Simulation summary

Q: What does r2SCAN+rVV10 give for AsH3 adsorbed on α-cristobalite SiO2(101) with 2.4 × 10¹⁴ OSiMe3 and 2.4 × 10¹⁴ OH per cm² (non-dissociative adsorption, θ = 0.61 nm⁻²) (remark: one of several forms of this termination)?
A: The deformation energy of the substrate is 0.04 eV, the adsorbate deformation energy is 0.00 eV, the E_int between the deformed adsorbate and surface is -0.37 eV, the nonlocal correlation contribution to the adsorption energy (dispersion) is -0.22 eV, the ΔZPE_ads is 0.05 eV and the top harmonic vibrational wavenumber of the adsorbate is 2226 cm^-1.